Computed values

| Crystal | Space group | Functional | Result |
|---|---|---|---|
| Mg-Zn-Al compound MgZn2Al | P4/mmm | DFT (r2SCAN) | ε2^inter(3 eV) 7.1; ε2^inter(5 eV) 1.7 |
| CsTlAg2Br4 (cesium thallium silver bromide) | I222 | r2SCAN+rVV10 shifted to the HSE06 gap | RI at 589 nm (along a) 2.10; index of refraction for b-polarized light (589 nm) 2.08; refractive index at 589 nm for light polarized along c 2.00 |